Computed values

Crystal & Space group & Method & Result \\
\hline
Ca3MgSn & Cmcm & DFT (r2SCAN) & lightness (L*) 80; a* -1; color parameter b* 2; CIELAB chroma C* 2 \\
CaZn2Ga3 & Immm & DFT (r2SCAN) & density of states at the Fermi level 0.34 per eV per atom \\
V2Co4Ni3 & C2/m & DFT (r2SCAN) & electric field gradient Vzz at V 0.38 ×10²¹ V/m²; asymmetry parameter of the electric field gradient at V 0.88; magnitude of e²qQ/h at the V site 0.473 MHz; position of the highest-frequency peak in the vanadium NQR spectrum 0.093 MHz \\
La2Co3CuAs4 & P-4m2 & DFT (r2SCAN) & ρλ along the worst axis 101 ×10⁻¹⁶ Ω m² \\